DFT-r2SCAN gives an O vacancy with Mg in place of Hf beside it near the interface of amorphous HfO2 on amorphous In2O3 (z = 0.0 Å into amorphous HfO2, with z = 0 at interface 1) (remark: one site in one model; the same calculation in HSE06 missed its lab check) a (+2/0) charge transition level above the a-In2O3 VBM of 0.50 eV.

B3LYP-D4/C-PCM with no outer waters gives aqueous [CrCl(OH)(H2O)4]⁺ (octahedral, quartet) an O–H bond length of the H with the most positive partial charge of 0.973 Å, a ZPE correction of 299.7 kJ mol⁻¹ and a Cr coordination number of 6.